DFT results

Crystal	Symmetry	Case	Functional	Electron affinity [eV]
wolframite-type MgWO4	P2/c	(001) surface, 10.0 Å film	HSE06@PBE	3.55
MoNaOS	#160	(11-20) facet, 6.1-Å-thick slab	r²SCAN+rVV10	2.94